Computed values

We ran LAK ΔSCF on r²SCAN geometries on a Hf atom (bonded to 4 O at 2.00 to 2.17 Å, 1 H at 2.24 Å and 1 Ti at 2.96 Å; bonded to the added H; 2.8 Å into the orthorhombic Hf0.5Zr0.5O2 from the electrode's outer plane that the polarization points away from) at interstitial H (1.8 Å into the orthorhombic Hf0.5Zr0.5O2 from the electrode's outer plane that the polarization points away from) in a stack of orthorhombic Hf0.5Zr0.5O2 between TiN(111) electrodes (remark: atoms' shifts narrowly missed their lab check; one small model of the interface; the stack's own moments are left out; a final state screened by an electron from the metal, up to 1 eV under the poorly screened one; the oxide's binding energies are probably too high) and found that its Hf 4f binding-energy shift from gaseous HfF4 (Fermi-level reference for the solid, vacuum-level reference for the gas) is -8.84 eV.